Formula, System, Functional, Remark, Result
gas-phase reaction in which HCl adds oxidatively to the acetylacetonato complex Rh(acac)(CO) to produce RhH(acac)Cl(CO), acac: acetylacetonate, ωB97X-D3(BJ), -, Cl–H distance in the product (broken bond) 2.75 Å; Cl–H Mayer bond order in the product (broken bond) 0.00; interatomic distance R(Rh-Cl) of the newly created bond in the product 2.28 Å; Mayer bond order of the new Rh-Cl bond in the product 0.95; interatomic distance R(Rh-H) of the newly created bond in the product 1.49 Å; Mayer bond order of the new Rh-H bond in the product 0.97
gas-phase oxidative addition of HCl to CuCl to form CuHCl2, -, ωB97X-D3(BJ), "a species has a lower, rearranged form; a species is a high-lying triplet, not what would really form", Cl–H distance in the product (broken bond) 3.12 Å; Cl–H Mayer bond order in the product (broken bond) 0.05; interatomic distance R(Cu-Cl) of the newly created bond in the product 2.07 Å; Mayer bond order of the new Cu-Cl bond in the product 1.03; interatomic distance R(Cu-H) of the newly created bond in the product 1.65 Å; Mayer bond order of the new Cu-H bond in the product 0.55
gas-phase oxidative addition of HCl to Ru(dmbd)(CO)2 to give RuH(dmbd)Cl(CO)2, "dmbd: 2,3-dimethylbutadiene", ωB97X-D3(BJ), "a species has a lower, rearranged form; the path may end in a higher isomer of the product", Cl–H distance in the product (broken bond) 3.99 Å; Cl–H Mayer bond order in the product (broken bond) 0.03; interatomic distance R(Ru-Cl) of the newly created bond in the product 2.46 Å; Mayer bond order of the new Ru-Cl bond in the product 0.82; interatomic distance R(Ru-H) of the newly created bond in the product 1.59 Å; Mayer bond order of the new Ru-H bond in the product 0.79
the transition state of the gas-phase oxidative addition Mo(CH2CHCH2)Cp(CO) + HCl → MoH(CH2CHCH2)CpCl(CO), singlet path, ωB97X-D3(BJ), -, Cl-H distance (breaking bond) 1.30 Å; bond order (Mayer) of the Cl–H bond undergoing cleavage 0.89; Mo-Cl distance (forming bond) 2.68 Å; Mayer bond order of the forming Mo-Cl bond 0.38; Mo-H distance (forming bond) 2.53 Å; Mayer bond order of the forming Mo-H bond 0.06
first-order saddle point along the gas-phase oxidative-addition pathway from Ru(CH2CHCHCH2)(CO)2 + HCl to RuH(CH2CHCHCH2)Cl(CO)2, on the singlet potential energy surface, ωB97X-D3(BJ), -, Cl-H distance (breaking bond) 1.63 Å; bond order (Mayer) of the Cl–H bond undergoing cleavage 0.38; Ru-Cl distance (forming bond) 2.49 Å; Mayer bond order of the forming Ru-Cl bond 0.60; Ru-H distance (forming bond) 1.66 Å; Mayer bond order of the forming Ru-H bond 0.50
Rh(CH2CHCH2)(CO)···HCl precursor complex on the gas-phase oxidative-addition pathway to RhH(CH2CHCH2)Cl(CO), 2S+1 = 1, ωB97X-D3(BJ), -, length of the Cl–H bond that is cleaved in the reaction 1.28 Å; Mayer bond order (MBO) of the Cl–H bond cleaved during the reaction 0.95; Rh–Cl distance (bond formed in the reaction) 2.44 Å; Mayer bond order (MBO) of the Rh–Cl bond created during the reaction 0.33; Rh–H distance (bond formed in the reaction) 3.05 Å; Mayer bond order (MBO) of the Rh–H bond created during the reaction 0.00
gas-phase abstraction from SiH3N(CH3)2 by atomic chlorine to form SiH2N(CH3)2 and HCl, -, ωB97X-D3(BJ), -, length of the new chlorine–hydrogen bond in the second reaction product 1.28 Å; Mayer bond index for the Cl-H bond formed in the second product 0.99; Cl Hirshfeld charge (product 2) -0.13 e
gas-phase oxidative addition Ru(PhEt) + HCl → RuH(PhEt)Cl, PhEt: ethylbenzene, ωB97X-D3(BJ), -, length of the chlorine–hydrogen bond that reacts in the second reactant 1.28 Å; Mayer bond order of the second reactant's reacting chlorine–hydrogen bond 0.99; Cl Hirshfeld charge (reactant 2) -0.13 e
gas-phase oxidative addition of HCl to W(CO)5 to form WHCl(CO)5, -, ωB97X-D3(BJ), -, Cl–H distance in the product (broken bond) 4.00 Å; Cl–H Mayer bond order in the product (broken bond) 0.03; interatomic distance R(W-Cl) of the newly created bond in the product 2.46 Å; Mayer bond order of the new W-Cl bond in the product 0.85; interatomic distance R(W-H) of the newly created bond in the product 1.72 Å; Mayer bond order of the new W-H bond in the product 0.67
RhCl(PF3)···HCl precursor complex on the gas-phase oxidative-addition pathway to RhHCl2(PF3), on the triplet surface, ωB97X-D3(BJ), -, length of the Cl–H bond that is cleaved in the reaction 1.31 Å; Mayer bond order (MBO) of the Cl–H bond cleaved during the reaction 0.88; Rh–Cl distance (bond formed in the reaction) 2.86 Å; Mayer bond order (MBO) of the Rh–Cl bond created during the reaction 0.26; Rh–H distance (bond formed in the reaction) 2.69 Å; Mayer bond order (MBO) of the Rh–H bond created during the reaction 0.00
gas-phase oxidative addition of HCl to Co(CH2CHCH2)(CO)2 to form CoH(CH2CHCH2)Cl(CO)2, -, ωB97X-D3(BJ), "a species has a lower, rearranged form; the path may end in a higher isomer of the product", Cl–H distance in the product (broken bond) 3.74 Å; Cl–H Mayer bond order in the product (broken bond) 0.03; interatomic distance R(Co-Cl) of the newly created bond in the product 2.30 Å; Mayer bond order of the new Co-Cl bond in the product 0.81; interatomic distance R(Co-H) of the newly created bond in the product 1.45 Å; Mayer bond order of the new Co-H bond in the product 0.82
the transition state of the gas-phase oxidative addition Ru(C2H5)Cp(CO) + HCl → RuH(C2H5)CpCl(CO), singlet path, ωB97X-D3(BJ), -, Cl-H distance (breaking bond) 1.30 Å; bond order (Mayer) of the Cl–H bond undergoing cleavage 0.89; Ru-Cl distance (forming bond) 2.56 Å; Mayer bond order of the forming Ru-Cl bond 0.40; Ru-H distance (forming bond) 2.37 Å; Mayer bond order of the forming Ru-H bond 0.06
the transition state of the gas-phase oxidative addition Pt(CH3)2(CO)2 + HCl → PtH(CH3)2Cl(CO)2, singlet path, ωB97X-D3(BJ), -, Cl-H distance (breaking bond) 1.81 Å; bond order (Mayer) of the Cl–H bond undergoing cleavage 0.35; Pt-Cl distance (forming bond) 2.51 Å; Mayer bond order of the forming Pt-Cl bond 0.49; Pt-H distance (forming bond) 1.63 Å; Mayer bond order of the forming Pt-H bond 0.54
Co(CO)3···HCl precursor complex on the gas-phase oxidative-addition pathway to CoHCl(CO)3, in the doublet electronic state, ωB97X-D3(BJ), -, length of the Cl–H bond that is cleaved in the reaction 1.28 Å; Mayer bond order (MBO) of the Cl–H bond cleaved during the reaction 0.95; Co–Cl distance (bond formed in the reaction) 2.37 Å; Mayer bond order (MBO) of the Co–Cl bond created during the reaction 0.35; Co–H distance (bond formed in the reaction) 2.96 Å; Mayer bond order (MBO) of the Co–H bond created during the reaction 0.00